First-principles data

PBE0-D3(BJ)//ωB97X-D3(BJ) predicts that the gas-phase dissociation PhEt → C8H9 (SMILES C[CH]c1ccccc1) + H (parent molecule: ethylbenzene) (remark: not checked against measurements) has a 0 K bond dissociation energy of 3.52 eV.

DFT-r2SCAN gives vacancy-assisted diffusion of substitutional Pd on Ni sites in MnP-type nickel monosilicide (path: the lowest for long-range travel) (remark: a rival form or path lies close; not checked against measurements) a ΔV_m (> 0 if the migration barrier rises under compression) of 4.6 Å3, a rate of change of the diffusion barrier with equibiaxial tensile strain in the (001) plane of -24 meV/% and a dE_m/dε (uniaxial stress ∥ [100], tensile ε > 0) of 20 meV/%.

rev-vdW-DF2 gives an adlayer of SiH3 on Si-terminated MnP-type RhSi(011) (axes b < a < c) (1.58 nm² cell) a work function at an adsorbate density of 2.5 nm⁻² of 4.60 eV, a mean Bader charge per adsorbate at 2.5 per nm² of 0.22 e, a work function at an adsorbate density of 3.8 nm⁻² of 4.53 eV, a mean Bader charge per adsorbate at 3.8 per nm² of 0.19 e, a work function at an adsorbate density of 5.1 nm⁻² of 4.41 eV and a mean Bader charge per adsorbate at 5.1 per nm² of 0.13 e.

ωB97X-D3(BJ) predicts that the gas-phase protolysis Nb((CH3)3CN)(N(CH3)2)3 + HCOOH → Nb((CH3)3CN)(N(CH3)2)2(HCOO) + HN(CH3)2 has an internuclear separation of the reacting Nb–N bond in the first reactant of 2.00 angstrom, a Mayer bond order of the reacting Nb-N bond in the first reactant of 0.85, a q(Nb) (Hirshfeld, reactant 1) of 0.78 e, a length of the reacting H–O bond in the second reactant of 0.97 angstrom and a Mayer's bond order for the reacting hydrogen-oxygen bond in the second-listed reactant of 0.95.

scalar-relativistic Hartree-Fock predicts that a pair of neutral Sr and W atoms in vacuum (lowest-energy electronic solution found, vs. two non-interacting atoms) (remark: not checked against measurements; lacks spin-orbit coupling, which matters here) has an interatomic potential at 1.8 Å of 11.21 eV, an interatomic potential at 2 Å of 6.469 eV, an interatomic potential at 2.2 Å of 3.773 eV, an interatomic potential at 2.4 Å of 2.169 eV, an interatomic potential at 2.6 Å of 1.131 eV and an interatomic potential at 2.8 Å of 0.544 eV.

HSE06 on r²SCAN+rVV10 geometries gives polar orthorhombic ZrO2 (space group 29) with cation-site Al at 6.25% and compensating O vacancies on 1.56% of the O sublattice (epitaxial constraint: polar phase (001), biaxial strain -3%, orientation of lowest energy for this phase, 1 SQS, Zr30Al2O63) (remark: not checked against measurements) a relative energy with respect to the ferroelectric Pca2_1 film of -52.5 meV per formula unit.

DFT-PBEsol gives Si-doped wurtzite Al0.75Sc0.25N with Si on 6.25% of cation sites and charge-compensating vacancies on 2.08% of cation sites ((0001) film, biaxial strain ε = 0%, one Al32Sc12Si3N48 quasirandom cell, no domain walls) (remark: not checked against measurements) a piezoelectric constant e33 of 2.36 C/m², a piezoelectric constant e31 of -0.61 C/m², a piezoelectric constant e15 of -0.29 C/m² and a substrate-clamped piezoelectric coefficient (e31,f) of -1.88 C/m².

transition-state theory on r²SCAN+rVV10 gives the reaction MoCl5 → MoCl3* + Cl* + Cl* (in which further bonds part too) on clean C54-TiSi2(001) (10 Pa gas pressure, 1.57 nm² cell) (remark: this method missed its lab check on sticking probabilities; other bonds change too; the slab has a lower form) a lg(r_net / s⁻¹) per site, competing pathways excluded, T = 150 °C of 4.2, a lg(r_net / s⁻¹) per site, competing pathways excluded, T = 250 °C of 4.1, a lg(r_net / s⁻¹) per site, competing pathways excluded, T = 350 °C of 4.0 and a lg(r_net / s⁻¹) per site, competing pathways excluded, T = 450 °C of 3.8.